Calculated properties

orthorhombic PtNiSi$_{2}$ (Pmn2$_{1}$) by DFT (PBE) (remark: doubtful) -> density of states at the Fermi energy 0.249 states/eV per atom
hexagonal Mn$_{3}$Pt (P6$_{3}$/mmc), (0001) surface, 7.9 Å film by DFT (r2SCAN) (remark: doubtful) -> density of states at the Fermi energy 0.581 states/eV per atom
rock-salt NbC (Fm-3m) by DFT (PBE) -> density of states at the Fermi energy 0.375 states/eV per atom, average v$_{F}$ 8.016 10⁵ m/s
hexagonal silver oxide (P-3m1), (10-10) surface, 11.1 Å film by DFT (PBE) -> density of states at the Fermi energy 0.390 states/eV per atom
2H-vanadium ditelluride by DFT (LDA) -> density of states at the Fermi energy 0.497 states/eV per atom, spin polarisation near the Fermi level -37.38 %, maximum local spin moment 0.755 Bohr magnetons
rhombohedral ScSbSTe$_{2}$ (R3m) by DFT (PBEsol) -> density of states at the Fermi energy 0.010 states/eV per atom
FeO (P42/mmc), (101) surface, 9.9 Å film by DFT (PBE) (remark: not the ground state) -> density of states at the Fermi energy 0.626 states/eV per atom, spin polarisation near the Fermi level -94.70 %, maximum local spin moment 2.956 Bohr magnetons
RuCo2 (P-3m1), (0001) surface, 18.3 Å film by DFT (PBEsol) (remark: not the ground state) -> density of states at the Fermi energy 1.384 states/eV per atom, spin polarisation near the Fermi level -24.00 %, maximum local spin moment 1.476 Bohr magnetons
rhombohedral InGaAsSb (R3m) by DFT (PBEsol) -> density of states at the Fermi energy 0.099 states/eV per atom
CaZrSi2, (010) film, about 8 Å thick (on the ordered crystal's own axes), with La for the outermost Ca by DFT (LDA) (remark: doubtful) -> density of states at the Fermi energy 0.872 states/eV per atom
rhombohedral Si$_{2}$CGe (R3m), (11-20) surface, 8.4 Å film by RPBE (remark: doubtful: the cells may differ in a second way, such as a distortion that only some of them made, so their differences needn't come from the stated change) -> density of states at the Fermi energy 0.324 states/eV per atom
bcc indium by DFT (PBE) -> density of states at the Fermi energy 0.471 states/eV per atom, average v$_{F}$ 14.47 10⁵ m/s
LuS (P63/mmc), (10-10) surface, 9.4 Å film by vdW-DF2 -> density of states at the Fermi energy 0.625 states/eV per atom
tetragonal Fe$_{2}$CoMn (P4/mmm), (110) surface, 5.9 Å film by DFT (r2SCAN) -> density of states at the Fermi energy 0.774 states/eV per atom, spin polarisation near the Fermi level -55.04 %, maximum local spin moment 3.607 Bohr magnetons
beta-Sn-type indium antimonide, (100) surface, 17.9 Å film by DFT (PBE) -> density of states at the Fermi energy 0.510 states/eV per atom
hexagonal TaNbC$_{2}$ (P-6m2) by SCAN -> density of states at the Fermi energy 0.412 states/eV per atom, average v$_{F}$ 6.556 10⁵ m/s
HfC, (110) film, about 10 Å thick, with S for the outermost C by SCAN (remark: doubtful) -> density of states at the Fermi energy 0.387 states/eV per atom
trigonal Sn$_{3}$SiGeC$_{3}$ (P3m1) by rev-vdW-DF2 -> density of states at the Fermi energy 0.200 states/eV per atom
fluorite-type CoSi2 (Fm-3m), (111) surface, 18.6 Å film by LDA (VWN) -> density of states at the Fermi energy 0.505 states/eV per atom
SnCuO2 (Cm), sheet, 1 layer by rVV10 -> density of states at the Fermi energy 0.273 states/eV per atom
tetragonal InP (indium phosphide) (P4/nmm), free-standing 2D crystal, 4 layers by DFT (LDA) (remark: doubtful) -> density of states at the Fermi energy 0.258 states/eV per atom
TiN (titanium nitride) by DFT (PBEsol) -> density of states at the Fermi energy 0.405 states/eV per atom, average v$_{F}$ 7.382 10⁵ m/s
trigonal PbSiGe$_{2}$ (P3m1) by DFT (LDA) -> density of states at the Fermi energy 0.149 states/eV per atom
trigonal MnCo$_{2}$ (P-3m1), (0001) surface, 6.0 Å film by DFT (PBEsol) (remark: doubtful) -> density of states at the Fermi energy 1.513 states/eV per atom